Calculated properties

[r2SCAN-L] Zr5Ru (P4/mmm), neutral Zr vacancy (site 1 of 3), 24-atom cell, Zr-rich (remark: doubtful: it includes the strain energy of another functional's geometry): energy of formation = 2.22 eV
[DFT (r2SCAN)] Ga₃CuPd₄La₂ (P-4m2), neutral vacant Pd site (site 3 of 3), 30-atom simulation cell, with respect to the elemental phases: energy of formation = 1.52 eV
[PET-OMAD-S (machine-learned potential)] Mo₃TiTe₈ (P-6m2), neutral Ti self-interstitial, 36-atom simulation cell, with respect to the elemental phases (remark: doubtful: it includes the strain energy of another functional's geometry): energy of formation = 1.09 eV
[hybrid DFT (HSE06)] YCd2BiO6 (R3), neutral H interstitial, 30-atom cell, from the pure elements (remark: doubtful: it includes the strain energy of another functional's geometry): energy of formation = -0.30 eV
[DFT (LDA)] Ga₅AuLa (P4/mmm), neutral vacant Au site, 28-atom simulation cell, with respect to the elemental phases (remark: doubtful: it includes the strain energy of another functional's geometry): energy of formation = 1.94 eV
[PET-OMat-S (machine-learned potential)] Pt₉FeZr₂ (P4/mmm), neutral vacant Pt site (site 3 of 4), 24-atom simulation cell, with respect to the elemental phases (remark: not the ground state): energy of formation = 2.07 eV
[SOGGA] Al₆PAs₃Sb₂ (P3m1), neutral vacant Al site (site 6 of 6), 48-atom simulation cell, with respect to the elemental phases (remark: doubtful): energy of formation = 1.55 eV
[DFT (r2SCAN)] GaAgTe₂ (P-4m2), neutral Ga self-interstitial, 32-atom simulation cell, with respect to the elemental phases: energy of formation = 1.46 eV
[hybrid DFT (HSE06)] Zr₃Hf (Pmm2), neutral Zr-on-Hf antisite defect, supercell of 32 atoms, under hafnium-rich conditions (remark: doubtful: it includes the strain energy of another functional's geometry): energy of formation = 0.00 eV
[hybrid DFT (HSE06)] Sn₂Cd₃MgO₈ (Pm), neutral O self-interstitial, 56-atom simulation cell, with respect to the elemental phases: energy of formation = 1.62 eV
[SevenNet-l3i5 (machine-learned potential)] Ti₃ZrC₂ (P-3m1), neutral vacant Zr site, 36-atom simulation cell, with respect to the elemental phases: energy of formation = 3.59 eV
[DFT (PBEsol)] Sn₂CuNiPd₄ (Pmmm), neutral Sn-on-Pd antisite defect (site 1 of 3), 32-atom simulation cell, with respect to the elemental phases: energy of formation = 1.54 eV
[optB88-vdW] NbW3S3Se5 (Pm), neutral Nb interstitial, 24-atom cell, from the pure elements (remark: doubtful: it includes the strain energy of another functional's geometry): energy of formation = 1.41 eV
[DFT (r2SCAN)] Al₅Cu₂Ag₃ (Cm), neutral Ag-on-Al antisite defect (next to 5 Ag, 6 Al and 1 Cu), 30-atom simulation cell, with respect to the elemental phases: energy of formation = -0.33 eV
[DFT (r2SCAN)] Rh₇V (Fm-3m), neutral vacant Rh site (next to 10 Rh and 2 V), supercell of 32 atoms, under rhodium-rich conditions (remark: doubtful): energy of formation = 2.18 eV
[hybrid DFT (HSE06)] Co₄CaP₂ (P4₂/mnm), neutral vacant Co site, 28-atom simulation cell, with respect to the elemental phases (remark: doubtful: it includes the strain energy of another functional's geometry): energy of formation = -6.63 eV